| compound | space group | theory | result |
|---|---|---|---|
| Ag2ZnSiO4 | P2_1, no. 4 | HSE06 | computed minimum direct energy gap 2.50 eV |
| MgZn2As2 | P-3m1, no. 164 | HSEsol | computed minimum direct energy gap 1.51 eV; computed energy gap including spin-orbit interaction 0.59 eV; ρ_calc 5.41 g cm⁻³; E_compound − E_competing phases -33 meV atom⁻¹ |
| KBaBiUO7 | Imma, no. 74 | HSE06 | computed minimum direct energy gap 2.77 eV; ρ_calc 6.71 g cm⁻³ |
| PbCN2 | R-3m | HSE06 | computed minimum direct energy gap 3.11 eV |